Simulation summary

[r2SCAN] W₅Te₈ (space group C2/m): mean radius of the first coordination shell around the tungsten site = 2.787 Å
[r2SCAN] W₅Ag₃ (space group C2/m) (remark: doubtful: the result may have an error that comes from the set-up or the analysis): mean radius of the first coordination shell around the tungsten site = 2.936 Å
[PBEsol] W₃AgO₈ (space group C2/m): mean radius of the first coordination shell around the tungsten site = 1.876 Å